{"compound": "ordered Nb3Al0.5In0.5", "space_group": "Pm-3", "method": "SevenNet-0 (machine-learned potential)", "remark": "doubtful: the cell and its end members may not have kept one structure", "ΔE_mix vs. Pm-3n Nb3Al and Pm-3n Nb3In [meV atom⁻¹]": 8.001}